First-principles data

Ga$_3$Zn$_2$Ca [P6/mmm], Au incorporated on the Zn sublattice, 1 in every 12 substituted by HSE06 hybrid DFT => substitution energy E$_{sub}$ -0.71 eV